formula, symmetry, system, method, remark, surface energy γ [J/m^2]
trigonal SrSnTeO6(11-20) slab, P312, 10.7 Å film, MACE-MPA-0+D3(BJ) (machine-learned potential), -, 1.42
cubic Rh6Al2B(111) slab, Fm-3m, 4.5 Å film, HSE06, doubtful: it includes the strain energy of another functional's geometry, 2.15
orthorhombic MoPt2(110) slab, Immm, 6.8 Å film, PBEsol, -, 2.30
tetragonal BaMg2Ge2(100) slab, I4/mmm, 4.6 Å film, r2SCAN+SOC, doubtful: it includes the strain energy of another functional's geometry, 0.82
Sc2W2C3, C2/m, "(110) surface, 9.1 Å film", r2SCAN, -, 2.58
orthorhombic TaRh(100) slab, Pmma, 13.6 Å film, HSE06, doubtful: it includes the strain energy of another functional's geometry, 2.34
orthorhombic In2Sn5(100) slab, Immm, 8.4 Å film, r2SCAN, doubtful: it includes the strain energy of another functional's geometry, 0.30
La2Ni2Zn, Immm, "(100) surface, 6.5 Å film", HSE12s+SOC, doubtful: it includes the strain energy of another functional's geometry, 0.99